tetragonal Pb2SSe (P4/mmm), [001] axis strained uniaxially by +2% by WC => wavenumber of the lowest-lying optical phonon at the Brillouin zone centre (negative if imaginary) -36.83 cm^-1
rock-salt TiN (Fm-3m), +3% biaxial strain in the (001) plane, other dimensions held by DFT-PBE => wavenumber of the lowest-lying optical phonon at the Brillouin zone centre (negative if imaginary) 415.4 cm^-1
PbO (plumbous oxide), 2D form, in-plane strain: +1%, biaxial by DFT-r2SCAN => wavenumber of the lowest-lying optical phonon at the Brillouin zone centre (negative if imaginary) 84.56 cm^-1
Sb2Se2Te (R-3m), +3% biaxial strain in the (0001) plane, other dimensions held by PET-OMat-S+D3(BJ) (machine-learned potential) => wavenumber of the lowest-lying optical phonon at the Brillouin zone centre (negative if imaginary) 54.94 cm^-1
Ge5Si (P3m1) by PET-OMat-S (machine-learned potential) => wavenumber of the lowest-lying optical phonon at the Brillouin zone centre (negative if imaginary) 55.23 cm^-1
Ga2PAs (P-4m2), +0.5% biaxial strain in the (100) plane by DFT-r2SCAN => wavenumber of the lowest-lying optical phonon at the Brillouin zone centre (negative if imaginary) 75.48 cm^-1, mean electronic dielectric constant ε_∞ 10.42, orientationally averaged refractive index in the long-wavelength limit 3.228
hexagonal MgZrHg6 (P-6m2) by PET-OMat-S (machine-learned potential) => wavenumber of the lowest-lying optical phonon at the Brillouin zone centre (negative if imaginary) 14.18 cm^-1
rhombohedral SnZnSSe (R3m) by DFT-PBEsol => wavenumber of the lowest-lying optical phonon at the Brillouin zone centre (negative if imaginary) 25.78 cm^-1
PtSeTe (P3m1) by PBE+D3(BJ) => wavenumber of the lowest-lying optical phonon at the Brillouin zone centre (negative if imaginary) 122.9 cm^-1
Sb2Te3 (diantimony tritelluride), 2D form, in-plane strain: -1%, biaxial by DFT (LDA) => wavenumber of the lowest-lying optical phonon at the Brillouin zone centre (negative if imaginary) 49.27 cm^-1
hexagonal diamond elemental silicon, +1% (10-10) biaxial strain, out-of-plane dimension fixed by PET-OMAD-S (machine-learned potential) => wavenumber of the lowest-lying optical phonon at the Brillouin zone centre (negative if imaginary) 88.43 cm^-1
Na2MgZnAs2 (P-4m2), +2% biaxial strain in the (001) plane by DFT-PBEsol => wavenumber of the lowest-lying optical phonon at the Brillouin zone centre (negative if imaginary) 93.94 cm^-1
trigonal Al3PAsSb (P3m1), using the Ga3PAsSb cell parameters by DFT-PBE => wavenumber of the lowest-lying optical phonon at the Brillouin zone centre (negative if imaginary) 55.90 cm^-1
rhombohedral CdHgSSe (R3m), [0001] axis strained uniaxially by +2.4% by Stillinger-Weber (force field) => wavenumber of the lowest-lying optical phonon at the Brillouin zone centre (negative if imaginary) 64.28 cm^-1
tetragonal CeTi2Si2Sb (P4mm) by MACE-MPA-0 (machine-learned potential) => wavenumber of the lowest-lying optical phonon at the Brillouin zone centre (negative if imaginary) 66.66 cm^-1
orthorhombic GeZrO4 (Cmmm) by PBE+U => wavenumber of the lowest-lying optical phonon at the Brillouin zone centre (negative if imaginary) 118.2 cm^-1
orthorhombic LiLaVAs2 (Pmmm) by PET-OMat-S (machine-learned potential) => wavenumber of the lowest-lying optical phonon at the Brillouin zone centre (negative if imaginary) 108.8 cm^-1
Al4P2AsSb (Pmm2), +0.5% uniaxial strain along [100] by DFT-PBE => wavenumber of the lowest-lying optical phonon at the Brillouin zone centre (negative if imaginary) 71.77 cm^-1
rhombohedral YAuOSe (R3m) by MACE-MPA-0 (machine-learned potential) => wavenumber of the lowest-lying optical phonon at the Brillouin zone centre (negative if imaginary) 29.14 cm^-1
cubic NiSi2 (nickel disilicide) (Fm-3m), (111) biaxial strain, ε = -1% by GFN1-xTB (tight binding) => wavenumber of the lowest-lying optical phonon at the Brillouin zone centre (negative if imaginary) 170.1 cm^-1
trigonal InAl2P2Sb (P3m1) by r2SCAN+D3(BJ)-ATM => wavenumber of the lowest-lying optical phonon at the Brillouin zone centre (negative if imaginary) 48.75 cm^-1
orthorhombic BaTiTe2H2 (Pmm2), (100) biaxial strain, ε = +0.75% by SevenNet-0 (machine-learned potential) => wavenumber of the lowest-lying optical phonon at the Brillouin zone centre (negative if imaginary) -133.6 cm^-1
Pb3S2Se (I4/mmm) by DFT-PBEsol => wavenumber of the lowest-lying optical phonon at the Brillouin zone centre (negative if imaginary) 29.36 cm^-1
Pb2HfNbO6 (P4/mmm) by SevenNet-l3i5 (machine-learned potential) => wavenumber of the lowest-lying optical phonon at the Brillouin zone centre (negative if imaginary) -82.75 cm^-1
rhombohedral ZnRuAs2 (R3m) by MACE-MPA-0 (machine-learned potential) => wavenumber of the lowest-lying optical phonon at the Brillouin zone centre (negative if imaginary) 44.72 cm^-1
KNaVNbO6 (Pmmm) by SevenNet-l3i5 (machine-learned potential) => wavenumber of the lowest-lying optical phonon at the Brillouin zone centre (negative if imaginary) -512.1 cm^-1
Ti2CN (P4/mmm) by DFT-PBE => wavenumber of the lowest-lying optical phonon at the Brillouin zone centre (negative if imaginary) 287.8 cm^-1
tetragonal Fe2Pt3Pd3 (P4mm) by MACE-MPA-0 (machine-learned potential) => wavenumber of the lowest-lying optical phonon at the Brillouin zone centre (negative if imaginary) 89.58 cm^-1
hexagonal Na6AsBi (P-6m2) by PET-MAD-S 1.6 (machine-learned potential) => wavenumber of the lowest-lying optical phonon at the Brillouin zone centre (negative if imaginary) 41.68 cm^-1
InSbS2 (P-6m2) by DFT-PBE => wavenumber of the lowest-lying optical phonon at the Brillouin zone centre (negative if imaginary) -50.61 cm^-1
rhombohedral AsSbSTe2 (R3m) by PBE+D3(BJ) => wavenumber of the lowest-lying optical phonon at the Brillouin zone centre (negative if imaginary) 48.13 cm^-1
trigonal Cd4Se3Te (P3m1), [0001] axis strained uniaxially by +1.5% by PET-OMat-S+D3(BJ) (machine-learned potential) => wavenumber of the lowest-lying optical phonon at the Brillouin zone centre (negative if imaginary) 22.57 cm^-1